Computed values

According to PBEsol (partly with r²SCAN force constants) + T-matrix and Boltzmann transport, interstitial B in 3C-SiC (space group F-43m) (charge +3, no free-carrier scattering) (remark: the same calculation in r2SCAN missed its lab check on dopants that give free carriers; the defect's scattering is probably a little low; may not be converged in the phonon mesh) has a concentration of defects at which the phonon thermal conductivity at room temperature falls by 10% of 1.3e+19 cm⁻³ and a concentration of defects at which the phonon thermal conductivity at room temperature falls by 50% of 3.9e+20 cm⁻³.